DFT results

At the HSE06 (relaxed in HSE06) + transition-state theory with r2SCAN prefactors level, amorphous indium tin zinc oxide (In:Sn:Zn = 4:1:1 in atomic ratio) with interstitial hydrogen (mean value over samples) (remark: a learned potential made the glass; the activation energy is too high, to judge by measurements on In-Ga-Zn oxides) shows a log10 of the defect's diffusivity in cm²/s (at 100 °C, Fermi level at the conduction band minimum, with trapping at charge -1) of -17.5, a log10 of the defect's diffusivity in cm²/s (at 200 °C, Fermi level at the conduction band minimum, with trapping at charge -1) of -14.0, a log10 of the defect's diffusivity in cm²/s (at 300 °C, Fermi level at the conduction band minimum, with trapping at charge -1) of -11.8 and a log10 of the defect's diffusivity in cm²/s (at 400 °C, Fermi level at the conduction band minimum, with trapping at charge -1) of -10.2.